With MACE-MPA-0 (machine-learned potential), we obtain for IrNiSn4 (P4/mmm, No. 123) a lowest zone-center optical phonon frequency (negative if imaginary) of 70.28 cm^-1.
Calculations on Sc3RuPd2 (P4/mmm, No. 123) with PET-OMAD-S (machine-learned potential) yield a lowest zone-center optical phonon frequency (negative if imaginary) of 82.88 cm^-1.
With r²SCAN+rVV10, we obtain for CaTlSCl (R3m, No. 160) a lowest zone-center optical phonon frequency (negative if imaginary) of 62.05 cm^-1.
Calculations on Sc4HfRu (P4/mmm, No. 123) with PET-OMAD-S (machine-learned potential) yield a lowest zone-center optical phonon frequency (negative if imaginary) of 52.64 cm^-1.
With DFT (LDA), we obtain for TaPt2 (I4/mmm) a lowest zone-center optical phonon frequency (negative if imaginary) of 112.4 cm^-1.
With DFT-PBEsol, we obtain for GaGeSb (R-3m, No. 166) a lowest zone-center optical phonon frequency (negative if imaginary) of 38.48 cm^-1.
With DFT-PBEsol, we obtain for Mg3TiRh4 (R-3m, No. 166) a lowest zone-center optical phonon frequency (negative if imaginary) of 116.7 cm^-1.
Calculations on Hf6CuAs2 (P-62m) with DFT-PBEsol yield a lowest zone-center optical phonon frequency (negative if imaginary) of 96.87 cm^-1.
Calculations on LaPtAs (P-6m2, No. 187) with DFT-PBEsol yield a lowest zone-center optical phonon frequency (negative if imaginary) of -31.61 cm^-1.
Calculations on AuPd2InSn2 (P-3m1) with DFT-PBEsol yield a lowest zone-center optical phonon frequency (negative if imaginary) of 47.32 cm^-1.
Calculations on MgScCu2Ga2 (P-3m1, No. 164) with PET-OMat-S (machine-learned potential) yield a lowest zone-center optical phonon frequency (negative if imaginary) of 66.03 cm^-1.
Calculations on FeCoPt (P-6m2) with EAM (force field) yield a lowest zone-center optical phonon frequency (negative if imaginary) of -137.0 cm^-1.
Calculations on Mg2CdHgSe4 (Cm) with PET-OMat-S (machine-learned potential) yield a lowest zone-center optical phonon frequency (negative if imaginary) of 27.82 cm^-1.
With PET-MAD-S 1.6 (machine-learned potential), we obtain for Rb2CaBr4 (C2/m, No. 12) a lowest zone-center optical phonon frequency (negative if imaginary) of 42.58 cm^-1.
With PET-MAD-S 1.6 (machine-learned potential), we obtain for LaInZnTe3 (P21/m, No. 11) a lowest zone-center optical phonon frequency (negative if imaginary) of 23.72 cm^-1.
Calculations on MgAgInSe3 (Cm, No. 8) with DFT-PBEsol yield a lowest zone-center optical phonon frequency (negative if imaginary) of 29.88 cm^-1.